{"compound": "SrCa2Zn4", "space_group": "Immm", "system": "(001) surface, ending in Ca over Zn", "method": "DFT (r2SCAN)", "mean tensile surface stress (τ11 + τ22)/2 [N/m]": 0.5}
{"compound": "Mg3HgSe4", "space_group": "Pmn2_1", "system": "Se_Hg center, growth conditions most conducive to defect formation", "method": "r2SCAN+rVV10 with HSE06 band edges", "formation energy E_f of the defect with charge +2 for a Fermi level at the top of the valence band [eV]": 0.50, "formation energy E_f of the defect with charge +1 for a Fermi level at the top of the valence band [eV]": 0.87, "formation energy E_f of the defect with charge 0 for a Fermi level at the top of the valence band [eV]": 1.62, "formation energy E_f of the defect with charge -1 for a Fermi level at the top of the valence band [eV]": 3.63, "formation energy E_f of the defect with charge -2 for a Fermi level at the top of the valence band [eV]": 5.42}
{"compound": "Cu0.75Ag2.25AsS4", "space_group": "Pmn21", "system": "random alloy", "method": "hybrid DFT (HSE06)", "theoretical VBM–CBM gap [eV]": 1.34}
{"compound": "carlfriesite (CaTe3O8)", "system": "V_Te center, 8f site at (0.22, 0.09, 0.86)", "method": "r2SCAN with HSE06 band edges", "remark": "further charges may be stable", "(3-/4-) transition level above the valence band [eV]": 1.82, "(3-/4-) transition level below the conduction band [eV]": 1.87}